1. KCaBi (P4/nmm), temperature: 300: Boltzmann equation in PBEsol isotropic average of κ<sub>ph</sub> at T = 300 K from the Peierls-Boltzmann equation at the PBEsol level 1.01 W/m·K